Simulation summary

transition-state theory on PBEsol run on single W adatom on Cu(111) with Cr in a quarter of its top layer (remark: not checked against measurements; functionals disagree on its spin; the added element's arrangement is assumed; the prefactor is assumed, and may be tenfold off) finished: exchange rate per path with a surface atom at 25 °C = 3.9e-13 s⁻¹, exchange rate per path with a surface atom at 100 °C = 3.4e-08 s⁻¹, exchange rate per path with a surface atom at 250 °C = 0.015 s⁻¹, exchange rate per path with a surface atom at 400 °C = 20 s⁻¹
transition-state theory on PBEsol with r2SCAN+rVV10's prefactor run on single Co adatom on Al(111) with Zn in a quarter of its top layer (remark: not checked against measurements; a lower site may have been missed; the adatom is metastable, as it's lower once it enters or rearranges the surface; functionals disagree on its spin; the added element's arrangement is assumed; the prefactor is assumed, and may be tenfold off) finished: exchange rate per path with a surface atom at 25 °C = 4.1e+07 s⁻¹, exchange rate per path with a surface atom at 100 °C = 4.2e+08 s⁻¹, exchange rate per path with a surface atom at 250 °C = 6e+09 s⁻¹, exchange rate per path with a surface atom at 400 °C = 2.6e+10 s⁻¹